First-principles data

| Crystal | System | Functional | Remark | Result |
|---|---|---|---|---|
| 4H-SiC | S–F complex (S(C)–Fᵢ), 4H polytype, charge 0, spin 1/2, on the hexagonal site of C, about Cs symmetry | DFT-HSE06 | probably depends on the cell's size | sum of C atomic spin populations 0.26 electrons; sum of F atomic spin populations 0.00 electrons; sum of S atomic spin populations 0.02 electrons; sum of Si atomic spin populations 0.71 electrons |
| cubic diamond (C) | Mg–O complex (Mg(C)–O(C)), charge -1, spin 1/2, about Cs symmetry | DD-PBE0 on HSE06 geometries | - | sum of C atomic spin populations 0.90 electrons; sum of Mg atomic spin populations 0.01 electrons; sum of O atomic spin populations 0.09 electrons |